Simulation summary

Task: estimate the r2SCAN+U result for rhombohedral Ag3CrF6 [#167].
Answer: mean combined spin moment of each Cr atom and the polarization it induces 3 μ_B

Task: estimate the r2SCAN+U result for orthorhombic CsBa2CoO4 [#63].
Answer: mean combined spin moment of each Co atom and the polarization it induces 4 μ_B

Task: estimate the r2SCAN+U+rVV10 result for trigonal Rb3Cd2NiCl9 [#164].
Answer: mean combined spin moment of each Ni atom and the polarization it induces 2 μ_B

Task: estimate the r2SCAN result for orthorhombic La2FeIrSi4 [#38] (remark: With all its spins parallel, the crystal lies 47 meV per spin above this order in r2SCAN, which is far less than in the model. So its spins don't follow the model, and none of these values can be relied on).
Answer: mean combined spin moment of each Fe atom and the polarization it induces 1.15 μ_B

Q: What does r2SCAN+U give for rhombohedral Na4Y3MoO8 [#166]?
A: The mean combined spin moment of each Mo atom and the polarization it induces is 3 μ_B.

Q: What does r2SCAN give for Rb4Fe2O5 [C2/c]?
A: The mean combined spin moment of each Fe atom and the polarization it induces is 4.73 μ_B.

Q: What does r2SCAN give for Zn3MnSe4 [P-43m]?
A: The mean combined spin moment of each Mn atom and the polarization it induces is 5 μ_B.

Q: What does r2SCAN+U give for MgFe(SeO4)2 [I-4m2]?
A: The mean combined spin moment of each Fe atom and the polarization it induces is 4 μ_B.

Task: estimate the r2SCAN+U result for SrCoTeO6 [C2].
Answer: mean combined spin moment of each Co atom and the polarization it induces 1 μ_B

Task: estimate the r2SCAN result for cubic TlCu6O8Cl [#225].
Answer: mean combined spin moment of each Cu atom and the polarization it induces 0.58 μ_B

Q: What does r2SCAN+rVV10 give for AlCrSe3 [P21/m]?
A: The mean combined spin moment of each Cr atom and the polarization it induces is 3 μ_B.

Task: estimate the r2SCAN result for orthorhombic Ca2FeAlO5 [#62].
Answer: mean combined spin moment of each Fe atom and the polarization it induces 4.81 μ_B

Q: What does r2SCAN give for monoclinic CaAg(SeO4)2 [#12]?
A: The mean combined spin moment of each Ag atom and the polarization it induces is 1 μ_B.

Q: What does r2SCAN give for orthorhombic MnCr2MoO8 [#65]?
A: The mean combined spin moment of each Mn atom and the polarization it induces is 3.44 μ_B and the mean combined spin moment of each Cr atom and the polarization it induces is 2.77 μ_B.

Q: What does r2SCAN give for monoclinic Rb2K3OsO6 [#12]?
A: The mean combined spin moment of each Os atom and the polarization it induces is 1 μ_B.

Task: estimate the r2SCAN result for tetragonal K2NiBr5 [#123].
Answer: mean combined spin moment of each Ni atom and the polarization it induces 0.82 μ_B

Q: What does r2SCAN+rVV10 give for trigonal PbGd2Br2 [#164]?
A: The mean combined spin moment of each Gd atom and the polarization it induces is 7 μ_B.

Q: What does r2SCAN+U+rVV10 give for tetragonal Tl4MnBr6 [#128]?
A: The mean combined spin moment of each Mn atom and the polarization it induces is 5 μ_B.

Task: estimate the r2SCAN result for cubic V6PdAs [#200].
Answer: mean combined spin moment of each V atom and the polarization it induces 0.48 μ_B

Task: estimate the r2SCAN+U result for monoclinic CuZn(SO4)2 [#14].
Answer: mean combined spin moment of each Cu atom and the polarization it induces 1 μ_B

Q: What does r2SCAN give for trigonal YZrIrO6 [#163]?
A: The mean combined spin moment of each Ir atom and the polarization it induces is 1.93 μ_B.

Task: estimate the r2SCAN+U+rVV10 result for monoclinic RbMnICl2 [#11].
Answer: mean combined spin moment of each Mn atom and the polarization it induces 5 μ_B

Task: estimate the r2SCAN+U result for Bi2MoSbO8 [Cmmm].
Answer: mean combined spin moment of each Mo atom and the polarization it induces 1 μ_B

Task: estimate the r2SCAN+U+rVV10 result for cubic Fr2AgMoCl6 [#225].
Answer: mean combined spin moment of each Mo atom and the polarization it induces 3 μ_B